[r2SCAN] wurtzite aluminium nitride in P6₃mc, Znᵢ diffusion, path: the lowest for long-range travel within one plane, charge +2 (remark: not checked against measurements): E_m = 0.80 eV
[r2SCAN+rVV10] Hf(MeCp)2Me(OMe) adsorbed on amorphous Si3N4 with 4.3 NH2 and 4.3 NH per nm², coverage 0.43 per nm², intact (remark: one small patch, and a learned potential made the glass; the surface is metastable, as it has a lower form): nearest nonbonded approach of adsorbate Hf to surface H = 3.13 Å, maximum adsorption-induced Hf–C bond length change = -0.037 Å, maximum adsorption-induced Hf–O bond length change = 0.029 Å, largest-magnitude change in C-C bond length on adsorption (signed) = 0.012 Å
[PBEsol] wurtzite AlN with In on 33.3% of the cation sites, stress-free, one quasi-random Al32In16N48 cell, single domain (remark: not checked against measurements): stiffness tensor element c11 = 307 GPa, stiffness tensor element c12 = 124 GPa, stiffness tensor element c13 = 101 GPa, stiffness tensor element c33 = 315 GPa, stiffness tensor element c44 = 82 GPa
[ωB97M-V//ωB97X-D3(BJ)] the gas-phase dissociative electron attachment e⁻ + IrCp → Ir⁻ + Cp (remark: not checked against measurements): thermochemical threshold E_th(0 K) = 1.51 eV
[r2SCAN with half a core hole] a-In–Ga–Zn–O with cation ratio In:Ga:Zn = 2:1:1, O atom (neighbours In at 2.05 Å (which has 5 O), Ga at 2.07 Å (5 O), In at 2.24 Å (6 O), In at 2.31 Å (5 O)), defect-free, quenched sample 1, 1 eV broadening, energy scale calibrated to ZnO's measured peak (remark: such values missed their lab check; a learned potential made the glass): rising-edge energy at 0.25 Mb in the O K-edge absorption spectrum = 531.32 eV, O K-edge XAS centroid (528–548 eV) = 538.64 eV, photon energy of the 1st of 3 absorption maxima at the oxygen K edge = 533.8 eV, O K-edge XAS peak position (peak 2 of 3) = 540.7 eV, oxygen K-edge NEXAFS peak position (3rd peak out of 3) = 546.3 eV
[rev-vdW-DF2] clean GaN(101̄0), ordered monolayer of the thiol C12H26S (R-SH → RS* + H*, R = dodecyl, H* on a surface anion), 2.43 molecules per nm², 2 per cell (remark: not checked against measurements): grafting energy per molecule from the vapour onto the ungrafted surface (favourable when negative) = -3.57 eV, monolayer formation energy per unit area from the uncoated surface and the gas (negative if favourable) = -8.7 eV/nm²
[transition-state theory on rev-vdW-DF2//r2SCAN+rVV10] a-SiO₂ (4.1 OH/nm²), reaction O-H* + MoOCl4 → O-MoOCl3* + HCl at a full inhibitor layer of acetic acid (bound by AcOH + OH* → C2H3O2* + H2O; 3.4 per nm²), 1.45 nm² cell, gas at 10 Pa (remark: not checked against measurements; an unconfirmed saddle; one patch of a glass that a learned potential made; the slab has a lower form; with estimated vibrations): base-10 logarithm of the unimolecular rate constant from the adsorbed state in s⁻¹ at 400 °C = -5.5
[r2SCAN on r2SCAN+rVV10 geometries] amorphous TiO2, reaction Ti-O + H2 → Ti-H + H-O of one molecule with one Ti-O bond, at one 1.83 Å bond picked for a low transition state, with the attacked Ti bonded to 6 O, and the leaving O to 2 Ti at an angle of 146° to the bond (remark: barely checked against measurements; a learned potential made the glass; other bonds change too; probably about 0.2 eV too low, to judge by coupled cluster on molecules; the search is unsure in glasses with a metal; reducing the cations instead may be far more favourable; the attacked bond doesn't fully break; a higher saddle may lie on the way): transition-state energy relative to the gas-phase molecule and pristine glass = 1.30 eV, E_a (from the molecule's lowest state next to the bond) = 0.87 eV
[HSE06//r2SCAN+rVV10] initially bare bixbyite In2O3(111), after replacing 5.1 O per nm² by 2 Br each, reaction O(surface) + 2 HBr(g) → 2 Br(surface) + H2O(g), 1.78 nm² cell (remark: not checked against measurements; a rebuilt layer, which a real surface needn't reach): mean ΔE_rxn from zero up to this coverage = -1.91 eV, mean ΔE_rxn from 3.4 nm⁻² up to this coverage = -1.07 eV
[PBEsol ΔSCF on r2SCAN+rVV10 geometries] bare Pnma-NiSi(010) (shortest cell edge along b), Si atom (in SiH2; bonded to 2 H, and to 2 Ni of the surface; one of 2 alike) of reacted Si2H6 (split into H4Si2 (on Ni) and 2 × H (on Si)), coverage 0.89 per nm² (remark: not checked against measurements; the thin slab distorts; the surface is metastable, as it has a lower form; other products may be lower): vacuum-referenced Si 2p3/2 binding-energy shift (work function of the adsorbate-free surface added) vs. gas-phase Si₂H₆ (Si bonded to 3 H and Si) = -2.59 eV
[LAK on r2SCAN geometries] In-Zn-O in the amorphous phase (In:Zn at. ratio 1:1), Zn atom (neighbours O at 1.97, 1.97, 2.03 and 2.09 Å; H at 1.82 Å; nearest metal In at 2.90 Å; 1.82 Å from the defect) at interstitial H (charge 0; as H on metal; nearest metals Zn at 1.8 Å, Zn at 1.8 Å, Zn at 2.9 Å, Zn at 3.1 Å and In at 3.6 Å) (remark: a learned potential made the glass; the isotropic part lacks core polarization; this form is never the stable one in HSE06): a_iso(⁶⁷Zn) = -45.0 MHz, principal ⁶⁷Zn HFCC (smallest in magnitude) = -30.3 MHz, intermediate-magnitude ⁶⁷Zn A-tensor principal component = -49.1 MHz, principal ⁶⁷Zn HFCC (largest in magnitude) = -55.7 MHz
[r2SCAN-D4//ωB97X-D3(BJ)] dissociative (e,2e) ionization of gas-phase Mo(CO)₂(PF₃) to CO⁺ and neutral Mo(CO)(PF₃) (remark: not checked against measurements; a ground state's spin is unsure): thermochemical threshold E_th(0 K) = 16.74 eV
[ωB97M-V/SMD//B3LYP-D4] aqueous cleavage of the Ge-H bond of GeH(GeH3)2-H (a cluster model of germanium) by water (helped by H3PO4), 3 further explicit waters, etchant at 1 mol/L, direct path with no adduct (remark: this method missed its lab check; a structure keeps a stray imaginary mode): electronic energy of the pre-reaction complex with respect to the separated reactants = -31.6 kJ mol⁻¹
[r2SCAN ΔSCF on HSE06 geometries] 4H-SiC slab with SiO₂-covered polar surfaces, Si atom (bonded to 3 O at 1.61 to 1.64 Å and 1 C at 1.90 Å; 2.4 Å from the defect's centre; 1.2 Å into the amorphous SiO2 from the interface at the C face (000-1) of 4H-SiC) at interstitial C (charge -1; spin moment 1 μB; 1.8 Å into the amorphous SiO2 from the interface at the C face (000-1) of 4H-SiC) in a stack (remark: atoms' shifts narrowly missed their lab check; one small model of the interface; the mean of any spin-split line; the frozen core made Si's shifts 12% too large in test molecules; includes this model's interface dipole): Si 2p core-level shift relative to the mean binding energy inside defect-free 4H-SiC = 0.69 eV
[ωB97M-V//ωB97X-D3(BJ)] gaseous RuO2H⁻, anion of: hydridodioxoruthenium: multiplicity of the most stable spin state = 1
[harmonic transition-state theory on r2SCAN+rVV10//rev-vdW-DF2] Ti(CH₃)Cl₂* -> Ti(CH₃)Cl* + Cl* on γ-TiAl(110) with Al termination (remark: the same calculation in rev-vdW-DF2 missed its lab check on barriers; the energy of spin polarization is rev-vdW-DF2's; no saddle was found on the path; the slab's lower magnetic state isn't used): log10 of the forward rate constant in s⁻¹ at 200 °C = 9.0, log10 of the forward rate constant in s⁻¹ at 300 °C = 9.9, log10 of the forward rate constant in s⁻¹ at 400 °C = 10.6, log10 of the reverse rate constant in s⁻¹ at 300 °C, per site at unit coverages = 12.8
[r2SCAN+rVV10 on rev-vdW-DF2 geometries] bare wurtzite ZnO(10-10), ordered monolayer of the phosphonic acid C8H19O3P (R-PO(OH)2 → RPO3H* + H*, R = octyl, H* on a surface anion), 2.39 molecules per nm², 2 per cell (remark: not checked against measurements; protons moved, so the layer isn't quite the equation's product): grafting energy per molecule from the vapour onto the ungrafted surface (favourable when negative) = -4.03 eV
[transition-state theory on r2SCAN+rVV10] pristine TiN(100), reaction toluidine → C7H8N* + H* (by N-H scission, with the H going to the surface's N; toluidine = p-toluidine), 1.16 nm² cell, gas at 10 Pa (remark: this method missed its lab check on sticking probabilities; the product can fall back, so it assumes a further step that takes 1 s; with estimated vibrations): base-10 logarithm of the per-site net rate in s⁻¹ at 150 °C, assuming no competing reactions = -7.3, base-10 logarithm of the per-site net rate in s⁻¹ at 250 °C, assuming no competing reactions = -6.4, base-10 logarithm of the per-site net rate in s⁻¹ at 350 °C, assuming no competing reactions = -7.5, base-10 logarithm of the per-site net rate in s⁻¹ at 450 °C, assuming no competing reactions = -8.4
[BEEF-vdW on rev-vdW-DF2 geometries] bare Ag(111), ordered monolayer of the carboxylic acid C19H38O2 (R-COOH → RCOO* + ½ H2, R = octadecyl), 5.56 molecules per nm², 2 per cell (remark: this kind of calculation missed its lab check; such changes were mostly too negative): Φ_coated − Φ_uncoated = -0.05 eV
[r2SCAN+rVV10] cation–anion codoped Pca2₁ HfO₂ (La on 6.25% of cation sites, F on 3.12% of anion sites), stress-free, one quasi-random Hf30La2O62F2 cell: Bader charge of La (average) = 2.17 e, Bader charge of Hf (average) = 2.73 e, Bader charge of O (average) = -1.36 e, Bader charge of F (average) = -0.81 e
[r2SCAN] diamond cubic elemental silicon, (Cᵢ–Oᵢ) defect complex, charge +1, Cs symmetry, local vibrational mode: the 4th highest of 4: harmonic vibrational frequency = 566 cm^-1, harmonic LVM frequency with the defect's ¹⁶O replaced by ¹⁸O = 561 cm^-1, harmonic vibrational frequency with silicon-30 substituted for silicon-28 at a site 1.77 Å from the defect's oxygen atom = 558 cm^-1
[scalar-relativistic ωB97M-V] isolated He⁰–Pt⁰ atom pair, lowest electronic state found, classical scattering by the repulsive part of the potential, by centre-of-mass energy (remark: not checked against measurements): momentum-transfer cross section at 100 eV = 1.67 Å², momentum-transfer cross section at 300 eV = 0.909 Å², momentum-transfer cross section at 1000 eV = 0.401 Å², momentum-transfer cross section at 3000 eV = 0.161 Å²
[r2SCAN] Bi1 Li1 in P4/mmm (remark: not checked against measurements): PDOS_Li-s(E_F)/ΣPDOS(E_F) = 2 %, Li p contribution to the projected density of states at the Fermi level = 3 %, PDOS_Bi-s(E_F)/ΣPDOS(E_F) = 5 %, Bi p contribution to the projected density of states at the Fermi level = 89 %, Bi d contribution to the projected density of states at the Fermi level = 1 %
[binary-encounter-Bethe (BEB) theory on Hartree-Fock orbitals with an ωB97M-V threshold] gaseous Ru(allyl)(CO)2, name: (allyl)dicarbonylruthenium (remark: not checked against measurements; Hartree-Fock's electronic state may differ from DFT's): total ionisation cross section σ_ion for 70 eV electrons = 17.5 Å², total ionisation cross section σ_ion for 100 eV electrons = 17.4 Å², total ionisation cross section σ_ion for 200 eV electrons = 14.4 Å², total ionisation cross section σ_ion for 500 eV electrons = 8.71 Å², total ionisation cross section σ_ion for 1000 eV electrons = 5.36 Å²
[RPBE] IrSi (iridium monosilicide) in Pnma, Si on Ir's site paired with one Ir vacancy (remark: the same calculation in r2SCAN missed its lab check on diffusion in compounds; the perfect crystal would probably distort at 0 K; a lower path may exist; the crystal distorts easily, so it may depend on the cell; may not be converged with the cell's size): activation energy for diffusion along a (formation + migration), stoichiometric crystal at 300 °C = 7.66 eV, activation energy for diffusion along b (formation + migration), stoichiometric crystal at 300 °C = 6.90 eV, activation energy for diffusion along c (formation + migration), stoichiometric crystal at 300 °C = 7.52 eV
[rev-vdW-DF2 with HSE06 band edges] zinc blende ZnSe in F4̄3m, Sn(Zn), with the pure elements as reservoirs (remark: not checked against measurements): defect formation energy at mid-gap = 1.84 eV, thermodynamically stable charge state at E_F = E_VBM + E_g/2 = 1 e
[ωB97M-V/C-PCM//B3LYP-D4] the aqueous cleavage of the Si-N bond of Si(CH3)2(NH2)-NHSiH3 (a cluster model of SiCN) by H3PO4, 3 further explicit waters, etchant at 1 mol/L, associative path (remark: this method missed its lab check): product-complex free energy at 25 °C, referenced to the free reactants = -25.8 kJ mol⁻¹
[r2SCAN+rVV10] monoclinic HfO₂ (P21/c) alloyed with Sn at 6.25% of the metal sites, clamped to the polar phase's (001) plane at +2% biaxial strain, in its own lowest orientation, one quasi-random Hf30Sn2O64 cell: effective number of nearest neighbors of Sn = 6.3, mean bond length around Sn = 2.100 Å, effective number of nearest neighbors of Hf = 6.7, mean bond length around Hf = 2.123 Å, effective number of nearest neighbors of O = 3.4, mean bond length around O = 2.124 Å
[r2SCAN] 4H-carborundum, (F(C)–Ge(Si)) defect complex, 4H polytype, charge +3, Cs symmetry: smallest bond length r(F–Si) at the defect centre = 1.866 Å, net spin magnetic moment = 0 μB
[r2SCAN] amorphous InGaZnO₄, Zn atom (bonded to 4 O; to 5 O without the defect; 2.44 Å from the defect) at an O vacancy holding two H (charge +2; as one H on metal and a hydroxyl; the missing O was bonded to 3 In and 1 Zn; nearest metals In at 2.0 Å, In at 2.3 Å, In at 2.4 Å, Zn at 2.4 Å and Zn at 3.0 Å) (remark: not checked against measurements; a learned potential made the glass; without the cell's charged background, about 0.2 eV higher per unit of positive charge; with the core hole its sign may differ): initial-state Zn 1s core-level shift (CLS) from the mean Zn binding energy in the defect-free film = 0.54 eV, initial-state Zn 1s core-level binding energy shift relative to the same atom in the defect-free structure = 0.52 eV
[LAK on r2SCAN geometries] amorphous In-Ga oxide (In:Ga = 1:2), In atom (bonded to 5 O; to 6 O without the defect; 2.22 Å from the defect) at an O vacancy (charge 0; the missing O was bonded to 1 In and 2 Ga; nearest metals Ga at 1.6 Å, Ga at 1.7 Å, In at 2.2 Å, In at 3.3 Å and Ga at 3.5 Å) (remark: such values missed their lab check, which had only other elements; a learned potential made the glass): ¹¹⁵In quadrupolar coupling constant C_Q = 291 MHz
[binary-encounter-Bethe (BEB) theory on Hartree-Fock orbitals with an ωB97M-V threshold] gaseous CoOCl, name: chlorooxocobalt (remark: not checked against measurements; its ionization threshold is unsure; Hartree-Fock's electronic state may differ from DFT's): Maxwellian-averaged ionization rate coefficient at an electron temperature of 2 eV = 1.1e-16 m³/s, Maxwellian-averaged ionization rate coefficient at an electron temperature of 3 eV = 1.1e-15 m³/s, Maxwellian-averaged ionization rate coefficient at an electron temperature of 5 eV = 8e-15 m³/s, Maxwellian-averaged ionization rate coefficient at an electron temperature of 10 eV = 4.5e-14 m³/s